Calculated properties

We ran r2SCAN+rVV10 on Se-site Ni in free-standing InSe single layer (remark: the same atoms are lower as another defect; such values missed their lab check) and found that its (+/0) defect level above the top of the valence band is -0.04 eV, its (+/0) defect level below the bottom of the conduction band is 2.12 eV, its absolute (+1/0) transition level (vacuum level = 0) is -6.31 eV, its (0/-) defect level above the top of the valence band is 2.05 eV, its (0/-) defect level below the bottom of the conduction band is 0.02 eV and its absolute (0/-1) transition level (vacuum level = 0) is -4.22 eV. We ran DD-RSH-CAM on a P_i center in 2H-tungsten disulfide (remark: a lower state may be missing; this method missed its lab check) and found that its (0/-) defect level above the top of the valence band is 0.20 eV and its (0/-) defect level below the bottom of the conduction band is 1.42 eV. We ran DD-RSH-CAM on a P_Ca center in alpha-calcium fluoride (remark: the host's gap may be too wide) and found that its (3+/+) defect level above the top of the valence band is 7.61 eV, its (3+/+) defect level below the bottom of the conduction band is 5.73 eV, its (+/0) defect level above the top of the valence band is 8.54 eV, its (+/0) defect level below the bottom of the conduction band is 4.80 eV, its (0/2-) defect level above the top of the valence band is 9.34 eV and its (0/2-) defect level below the bottom of the conduction band is 4.01 eV. When a Co_i center in baddeleyite-type hafnium oxide (N↑ − N↓ equivalent to 2 μB at q = +3 and 1 μB at q = +2) is calculated with r2SCAN (remark: this method missed its lab check), the (3+/2+) defect level above the top of the valence band is 0.56 eV and the (3+/2+) defect level below the bottom of the conduction band is 4.02 eV. We ran DD-RSH-CAM on a Ru_Mo center in 3R-molybdenum disulfide (remark: less sure for a partly filled d or f shell) and found that its (+/0) defect level above the top of the valence band is 0.33 eV and its (+/0) defect level below the bottom of the conduction band is 1.05 eV. When Zr on Mg's site in MgZn7Se8 (space group F-43m) (an ordered alloy) is calculated with G₀W₀@r2SCAN + r2SCAN relaxation energies (remark: less sure for a partly filled d or f shell; the host's gap may be too narrow; not converged with the cell's size; not checked against measurements), the (2+/+) defect level above the top of the valence band is 1.81 eV. When interstitial Fe in zinc-blende GeSi (space group F-43m) is calculated with HSE06 (remark: a lower state may be missing; less sure for a partly filled d or f shell; this method missed its lab check), the (+/0) defect level above the top of the valence band is 0.66 eV and the (+/0) defect level below the bottom of the conduction band is 0.44 eV. We ran rev-vdW-DF2 on a vacancy on the Se site of free-standing puckered single-layer SnSe (remark: one charge is never the lowest in HSE06 (negative U); an unsure charge correction; such values missed their lab check) and found that its (-/2-) defect level above the top of the valence band is 1.08 eV, its (-/2-) defect level below the bottom of the conduction band is -0.07 eV and its absolute (-1/-2) transition level (vacuum level = 0) is -3.45 eV. When a N_O center in anatase titanium dioxide (space group I41/amd, #141) is calculated with DD-RSH-CAM (remark: this method missed its lab check), the (2+/-) defect level above the top of the valence band is 2.68 eV and the (2+/-) defect level below the bottom of the conduction band is 1.98 eV. We ran r2SCAN with HSE06 band edges on a Cr_Li center in ferroelectric lithium niobate (remark: less sure for a partly filled d or f shell; an unsure finite-size correction; a charge may not be stable; the host's gap is unsure; this method missed its lab check) and found that its (5+/4+) defect level above the top of the valence band is 1.27 eV and its (5+/4+) defect level below the bottom of the conduction band is 3.76 eV. When a F_i center in arsenic triselenide (space group C2/m, #12) is calculated with DD-RSH-CAM (remark: a lower state may be missing; this method missed its lab check), the (+/-) defect level above the top of the valence band is 0.32 eV and the (+/-) defect level below the bottom of the conduction band is 0.61 eV. When F on O's site in alpha-Al2O3 (space group R-3c) (in its lowest form at each charge) is calculated with r2SCAN (remark: not checked against measurements), the (+/-) defect level above the top of the valence band is 6.78 eV, the d(E_T − E_V)/dp, +1/-1 level is 18 meV/GPa and the pressure coefficient of the (+1/-1) transition level relative to the conduction band, as depth below the CBM is 31 meV/GPa.